r²SCAN predicts that AgInO (P-42m) has a formation energy per atom of -0.3 eV atom⁻¹.
GGA-PBEsol predicts that HfPbSi2O8 (I-4m2) (remark: doubtful: it includes the strain energy of another functional's geometry) has a formation energy per atom of -2.5 eV atom⁻¹.
MACE-MPA-0 (machine-learned potential) gives Co<sub>4</sub>Ge<sub>4</sub>HfTi (Cmmm) a formation energy per atom of -0.4 eV atom⁻¹.
GGA-PBEsol predicts that PtCu5 (P4/mmm) has a formation energy per atom of 0.0 eV atom⁻¹.
GGA-PBEsol predicts that As<sub>4</sub>GaIn<sub>3</sub> (R3m) has a formation energy per atom of -0.2 eV atom⁻¹.
PBE+U gives Ge<sub>2</sub>O<sub>4</sub>V (P4<sub>2</sub>/mbc) a formation energy per atom of -2.0 eV atom⁻¹.
LDA gives AlZn (Cmmm) a formation energy per atom of 0.1 eV atom⁻¹.
r²SCAN gives BaHfO<sub>6</sub>SrTi (Pmmm) (remark: doubtful: it includes the strain energy of another functional's geometry) a formation energy per atom of -3.6 eV atom⁻¹.
GGA-PBEsol gives CoIrNiAl (Pmmm) a formation energy per atom of -0.3 eV atom⁻¹.
GGA-PBE predicts that Hg<sub>2</sub>MgO<sub>3</sub> (Cmc2<sub>1</sub>) has a formation energy per atom of -1.0 eV atom⁻¹.
In the lab, PtZr (Cmcm) shows a formation enthalpy of -0.99 eV/atom. GGA-PBE predicts that CsCl-type PtZr has a formation energy per atom of -0.9 eV atom⁻¹.
optB88-vdW gives Ge<sub>2</sub>Sc<sub>2</sub>Te<sub>5</sub> (P-3m1) (remark: doubtful: it includes the strain energy of another functional's geometry) a formation energy per atom of -0.7 eV atom⁻¹.
WC predicts that Mo<sub>3</sub>N<sub>4</sub>Ti (P2/m) has a formation energy per atom of -1.1 eV atom⁻¹.
SevenNet-0 (machine-learned potential) predicts that KLiNb2O6 (R32) has a formation energy per atom of -2.4 eV atom⁻¹.
LDA gives Hf2Pd (I4/mmm) (remark: doubtful: it includes the strain energy of another functional's geometry) a formation energy per atom of -0.5 eV atom⁻¹.
GGA-PBE predicts that Pb<sub>3</sub>Si<sub>2</sub>Sn<sub>3</sub> (P3m1) has a formation energy per atom of 0.3 eV atom⁻¹.
PET-OMat-S (machine-learned potential) predicts that Hf3TaC4 (R-3m) has a formation energy per atom of -0.9 eV atom⁻¹.
rev-vdW-DF2 predicts that Au<sub>2</sub>CuSn (P-6m2) has a formation energy per atom of 0.0 eV atom⁻¹.
SevenNet-0 (machine-learned potential) gives HfN<sub>6</sub>Ti<sub>4</sub>Zr (C2/m) a formation energy per atom of -1.8 eV atom⁻¹.
GGA-PBEsol predicts that NiRu<sub>2</sub>Si<sub>4</sub>Ti (Pm) has a formation energy per atom of -0.6 eV atom⁻¹.
GGA-PBE predicts that hexagonal B<sub>2</sub>Re (remark: doubtful: it includes the strain energy of another functional's geometry) has a formation energy per atom of -0.5 eV atom⁻¹.
r²SCAN predicts that Hf<sub>3</sub>O<sub>8</sub>Ti (Amm2) (remark: doubtful: it includes the strain energy of another functional's geometry) has a formation energy per atom of -3.7 eV atom⁻¹.
PET-OMat-S (machine-learned potential) predicts that Cl<sub>2</sub>MoSb<sub>2</sub>W (P-6m2) (remark: doubtful: it includes the strain energy of another functional's geometry) has a formation energy per atom of 0.0 eV atom⁻¹.
PET-MAD-S 1.6 (machine-learned potential) gives GeN<sub>8</sub>Si<sub>5</sub> (Cc) a formation energy per atom of -1.1 eV atom⁻¹.
MACE-MPA-0+D3(BJ) (machine-learned potential) predicts that LaGaO3 (Pm-3m) has a formation energy per atom of -2.9 eV atom⁻¹.
MS2 gives N<sub>3</sub>TaZr<sub>2</sub> (P-3m1) (remark: doubtful: it includes the strain energy of another functional's geometry) a formation energy per atom of -1.6 eV atom⁻¹.
r²SCAN gives CHfMoN (P3m1) (remark: doubtful) a formation energy per atom of -0.6 eV atom⁻¹.
GGA-PBEsol gives GeSb2S2Te2 (I-4m2) a formation energy per atom of 0.0 eV atom⁻¹.
PW91 predicts that Ge<sub>3</sub>O<sub>8</sub>Si (C2/m) (remark: doubtful: it includes the strain energy of another functional's geometry) has a formation energy per atom of -1.9 eV atom⁻¹.
vdW-DF-cx gives O<sub>6</sub>Pb<sub>2</sub>SnTi (P4mm) (remark: doubtful: it includes the strain energy of another functional's geometry) a formation energy per atom of -2.1 eV atom⁻¹.
LAK gives Cd<sub>3</sub>S<sub>8</sub>Sn<sub>5</sub> (Fmm2) (remark: doubtful: it includes the strain energy of another functional's geometry) a formation energy per atom of -0.4 eV atom⁻¹.
GGA-PBEsol gives Al<sub>2</sub>CHf<sub>4</sub>N (P-3m1) a formation energy per atom of -1.0 eV atom⁻¹.